First-principles data

DFT-HSE06 predicts that a neutral Sn vacancy (site 2 of 4) in MgLa2Sn9 (space group P4/mmm) (24-atom cell, from the pure elements) (remark: doubtful: it includes the strain energy of another functional's geometry) has a formation energy of 0.95 eV.